Calculated properties

According to DFT-PBEsol, Zn2HfGeO6 (R3) has a volume of 11 Å³ per atom.
At the SevenNet-0 (machine-learned potential) level, Zr3Ni4Bi2Sb2 (I-42m) shows a volume of 21 Å³ per atom.
According to DFT-r2SCAN, ScPd4Au (Cmmm) has a volume of 16 Å³ per atom.
According to DFT-r2SCAN, LuPd4 (I4/m) has a volume of 16 Å³ per atom.